First-principles data

compound & symmetry & system & functional & energy of the lowest optically active exciton (with Eg from HSE06) [eV] \\
\hline
pseudowollastonite-type strontium metasilicate & - & gap: HSE06 & the Bethe-Salpeter equation (on r²SCAN's bands, from HSE06's gap) & 5.61 \\
Ca2Ti3O8 & C2/m & gap: HSE06 & the Bethe-Salpeter equation (on r²SCAN's bands, from HSE06's gap) & 3.73 \\